An O atom (bonded to 2 In, 1 Ga and 1 Zn; 1.67 Å from the defect) at interstitial H (charge -1; as a hydroxyl; nearest metals Zn at 2.4 Å, Ga at 2.5 Å, In at 2.6 Å, In at 2.7 Å and Zn at 3.0 Å) in a-InGaZnO4 (cooling rate 3 K/ps) was studied in HSE06 on r²SCAN geometries (remark: such values missed their lab check; a learned potential made the glass; it may ionize in a larger cell; metals trap two of the electrons, and in HSE06 such forms are almost never as stable as charge +1; includes a lasting rearrangement of the glass), where its ¹⁷O NMR quadrupolar coupling parameter C_Q equals 2.47 MHz.